Compound	Symmetry	Theory	Result
Ti5Nb	P6/mmm	HISS	c33 339.1 GPa; c44 77.54 GPa; largest normal-mode wavenumber at the simulation cell's Brillouin-zone center 341.2 cm⁻¹; νH 0.272; isotropic aggregate VP 6.796 km s⁻¹; polycrystalline transverse sound velocity 3.805 km s⁻¹
diindium pentatelluride (In2Te5)	I4/m	PBEsol	c33 53.81 GPa; c44 12.07 GPa; largest normal-mode wavenumber at the simulation cell's Brillouin-zone center 186.9 cm⁻¹; νH 0.193; isotropic aggregate VP 2.539 km s⁻¹; polycrystalline transverse sound velocity 1.567 km s⁻¹
Mg2Cu3Bi	R-3m	PBEsol	c33 59.74 GPa; c44 25.37 GPa; νH 0.322; isotropic aggregate VP 3.807 km s⁻¹; polycrystalline transverse sound velocity 1.950 km s⁻¹; Debye temperature derived from elastic moduli 249.5 K
Nb4AlSiC2	P-6m2	PBEsol	c33 303.5 GPa; c44 169.2 GPa; νH 0.260; isotropic aggregate VP 7.223 km s⁻¹; polycrystalline transverse sound velocity 4.114 km s⁻¹; Debye temperature derived from elastic moduli 565.1 K